Calculated properties

compound & space group & case & functional & remark & result \\
\hline
gas-phase dissociative electron attachment e⁻ + Ru(dmae)2 → Ru(dmae)⁻ + dmae & - & dmae: 2-dimethylaminoethoxo & PBE0-D3(BJ)//ωB97X-D3(BJ) & not checked against measurements; a ground state's spin is unsure & thermochemical reaction threshold ΔE(0 K) 4.43 eV \\
isolated system of one neutral hydrogen atom and one neutral bromine atom & - & b = 0 trajectory on the lowest electronic state found, as a function of relative translational energy & scalar-relativistic r²SCAN & not checked against measurements & minimum internuclear distance at a collision energy of 1 eV 0.998 Å; minimum internuclear distance at a collision energy of 3 eV 0.948 Å; minimum internuclear distance at a collision energy of 10 eV 0.836 Å; minimum internuclear distance at a collision energy of 30 eV 0.678 Å; minimum internuclear distance at a collision energy of 100 eV 0.4683 Å; minimum internuclear distance at a collision energy of 300 eV 0.298 Å \\
cleavage of hydrogen from surface-bound SiHF2, with SiF2 and H both staying adsorbed, on CoSi2(111) terminated by silicon & - & - & optB88-vdW//rev-vdW-DF2 & not checked against measurements & reaction energy with each species adsorbed separately -0.05 eV \\
NiAl & #221 & Ni–vacancy pair on the Al sublattice & DFT-r2SCAN & this method missed its lab check on diffusion in compounds; its lowest form is Ni vacancy plus 2 × Ni on Al's site & diffusion barrier 2.14 eV; activation enthalpy of diffusion, ΔH_f + ΔH_m, at stoichiometry and 300 °C 4.01 eV; E_sp − E_unrec, saddle point minus unreconstructed defect 1.56 eV \\